Calculated properties

formula, functional, remark, adatom–Mo bond length (shortest) at the lowest-barrier diffusion transition state [Å], "height h at the TS of the most favorable hop, above the top atom of the clean surface [Å]", net atomic charge from Bader analysis at the saddle of the easiest hop [e], magnitude of the adatom's Hirshfeld spin moment at the transition state of the lowest-barrier hop [μB]
a single Ru adatom on Mo(110) under 3% of biaxial compression, r²SCAN+rVV10, -, 2.32, 1.84, -0.53, 0.32
lone Ru adatom on two epitaxial Mo monolayers strained to the in-plane lattice of the underlying Ta(110), r²SCAN+rVV10, the added element's arrangement is assumed, 2.32, 1.73, -0.58, 0.42
isolated Mo adatom on 2 ML of pseudomorphic Mo on W(110), r²SCAN+rVV10, the added element's arrangement is assumed, 2.33, 1.82, -0.08, 0.00